Crystal  System  Method  Remark  Optical m* for p-type carriers [m_0]  Unscreened plasma frequency [eV]
Si3Ge (P-4m2) with Tl on 6.25% of the Ge sites (7.5×10²⁰ cm⁻³)  ordered alloy, periodic array of neutral dopants, at the undoped r2SCAN lattice, no spin-orbit coupling  TASK on r²SCAN geometries  the same calculation in HSE06 missed its lab check  0.326  1.79
P-3m1 HfS2 doped with 6.2×10^20 cm^-3 N on S sites (2.08% substitution)  bulk layered material, ordered neutral dopants, lattice constants fixed at pristine r2SCAN+rVV10 values, SOC neglected  LAK on r²SCAN+rVV10 geometries  the same calculation in HSE06 missed its lab check  0.910  0.970
BAs (F-43m) with Be on 3.12% of the B sites (1.1×10²¹ cm⁻³)  periodic array of neutral dopants, at the undoped r2SCAN lattice, no spin-orbit coupling  LAK on r²SCAN geometries  the same calculation in HSE06 missed its lab check  0.363  2.08
GaP (F-43m) with Zn on 1.56% of the Ga sites (3.9×10²⁰ cm⁻³)  periodic array of neutral dopants, at the undoped r2SCAN lattice, no spin-orbit coupling  LAK on r²SCAN geometries  the same calculation in HSE06 missed its lab check  0.491  1.04
GaAlAs2 (P-4m2) doped with beryllium to 3.4×10²⁰ cm⁻³ (3.12% of the gallium sites)  ordered alloy, neutral dopants in a periodic supercell, undoped r2SCAN lattice parameters, without SOC  TASK on r²SCAN geometries  the same calculation in HSE06 missed its lab check  0.470  1.00
Si3Ge (P-4m2) doped with aluminum to 1.9×10²⁰ cm⁻³ (0.521% of the silicon sites)  chemically ordered alloy, neutral supercell dopants, site coordinated by 2 Si + 2 Ge, host r2SCAN lattice constants, mm2 site symmetry, SOC neglected  r2SCAN meta-GGA  the same calculation in HSE06 missed its lab check; another form is close in energy, and other methods may prefer it  0.322  0.898
crystalline GaAs (F-43m) containing 6.25 Sn_As impurities per hundred As sites (1.4×10²¹ cm⁻³)  periodically doped with neutral impurities, r2SCAN cell parameters from before doping, excluding SOC  HSE06 on r²SCAN geometries  this method missed its lab check; the mass is rough, as the band is strongly mixed  0.413  2.14
BP:Be (F-43m, N_Be = 6.7×10²⁰ cm⁻³, 1.56% of B sites)  periodically doped with neutral impurities, r2SCAN cell parameters from before doping, excluding SOC  r2SCAN meta-GGA  the same calculation in HSE06 missed its lab check  0.409  1.50
AlSb (F-43m) with Zn on 3.12% of the Al sites (5.4×10²⁰ cm⁻³)  periodic array of neutral dopants, at the undoped r2SCAN+rVV10 lattice, no spin-orbit coupling  LAK on r²SCAN geometries  the same calculation in HSE06 missed its lab check  0.423  1.32
GaAs:Ca (F-43m, N_Ca = 6.9×10²⁰ cm⁻³, 3.12% of Ga sites)  periodically doped with neutral impurities, r2SCAN cell parameters from before doping, excluding SOC  TASK on r²SCAN geometries  the same calculation in HSE06 missed its lab check; the mass is rough, as the band is strongly mixed  0.551  1.31
arsenic-doped γ-InSe, R3m, with As substituting for 2% of the Se atoms (3.4×10²⁰ /cm³)  bulk vdW solid, neutral dopant array, 3-fold In-coordinated site in the lower half of the layer (z), undoped-host lattice parameters from r2SCAN+rVV10, site point group 3m, SOC off  TASK on r²SCAN+rVV10 geometries  the same calculation in HSE06 missed its lab check; another form is close in energy, and other methods may prefer it; the mass is rough, as the band is strongly mixed  0.546  0.926
crystalline AlAs (F-43m) containing 6.25 C_As impurities per hundred As sites (1.4×10²¹ cm⁻³)  periodically doped with neutral impurities, r2SCAN cell parameters from before doping, excluding SOC  HSE06 on r²SCAN geometries  this method missed its lab check  0.552  1.85